First-principles data

Calculations on C$_{6}$H$_{10}$O$_{6}$ (C2) (at 4 GPa) with G0W0+BSE yield a binding energy of the first direct exciton of 2.234 eV, a lowest optically allowed excitonic transition energy of 7.173 eV and a real part of the complex refractive index at 589 nm with excitonic effects of 1.591.
With HSE06+BSE, we obtain for xenon (P6$_{3}$/mmc) (-3.6% biaxial strain in the (0001) plane) a binding energy of the first direct exciton of 1.377 eV, a lowest optically allowed excitonic transition energy of 5.969 eV and a real part of the complex refractive index at 589 nm with excitonic effects of 1.604. Experimentally, unstrained Xe (solid, Fm-3m) has an exciton binding energy of 1 eV (Γ(3/2) exciton series, VUV absorption exciton series) and a refractive index of 1.49 (40 K).
With HSE06+BSE, we obtain for CaO2 (I4/mmm) (at 8 GPa) a binding energy of the first direct exciton of 1.507 eV and a real part of the complex refractive index at 589 nm with excitonic effects of 1.908. Experiment gives CaO2 (tetragonal, I4/mmm) at ambient pressure a refractive index of 1.895 (at 589 nm).
Calculations on AlSBr (P2$_{1}$/m) with G0W0+BSE yield a binding energy of the first direct exciton of 0.792 eV and a real part of the complex refractive index at 589 nm with excitonic effects of 1.871.
With HSE06+BSE, we obtain for anatase-type zirconium dioxide a binding energy of the first direct exciton of 0.514 eV, a lowest optically allowed excitonic transition energy of 5.304 eV and a real part of the complex refractive index at 589 nm with excitonic effects of 2.149. When ZrO2 (phase not stated) is measured, the refractive index is 2.13.
Calculations on C$_{10}$H$_{6}$In$_{2}$F$_{4}$N$_{4}$ (C2/m) with HSE06+BSE yield a binding energy of the first direct exciton of 1.263 eV, a lowest optically allowed excitonic transition energy of 3.203 eV and a real part of the complex refractive index at 589 nm with excitonic effects of 1.815.
With HSE06+BSE, we obtain for Na$_{5}$HF$_{4}$ (C2/m) (+1% biaxial strain in the (010) plane, other dimensions held) a binding energy of the first direct exciton of 1.888 eV, a lowest optically allowed excitonic transition energy of 4.667 eV and a real part of the complex refractive index at 589 nm with excitonic effects of 1.526.
With HSE06+BSE, we obtain for M-type lutetium tantalate (remark: doubtful) a binding energy of the first direct exciton of 0.813 eV, a lowest optically allowed excitonic transition energy of 5.300 eV and a real part of the complex refractive index at 589 nm with excitonic effects of 2.187.